First-principles data

| crystal | case | theory | remark | CQ(¹⁷O) [MHz] |
|---|---|---|---|---|
| monoclinic ZrO2 | Mg–C defect pair (Mg_Zr–C_O), charge 0, spin 1, on the O site with 3 Zr at a mean 2.09 Å, about C1 symmetry, nucleus: O with 3 Zr at 2.03 to 2.13 Å, 2.76 Å from the atom with the most spin | r²SCAN on HSE06 geometries | the sign means little, as η is near 1 | -0.56 |